Computed values

r2SCAN on HSE06 geometries gives an Al–Cl defect pair (Al_Si–Cl_C) in 4H-SiC in P63mc, No. 186 (4H polytype, charge -1, spin 1/2, on the hexagonal site of C and the quasi-cubic site of Si, about C1 symmetry, nucleus: C with 4 Si at 1.83 to 1.90 Å, 1.83 Å from the atom with the most spin) a local spin population from Voronoi analysis of 0.031 electrons.
HSE06 predicts that an Al–Sc defect pair (Al_Hf–Sc_Hf) in monoclinic HfO2 (charge -1, spin 1/2, about C1 symmetry, nucleus: Sc with 7 O at 2.04 to 2.76 Å, part of the defect, 2.76 Å from the atom with the most spin) (remark: this charge is never the stable one) has a local spin population from Voronoi analysis of 0.006 electrons, a p-projected spin magnetization within the atom's PAW sphere of 0.001 electrons and an integrated d spin density inside the atomic PAW sphere of 0.001 electrons.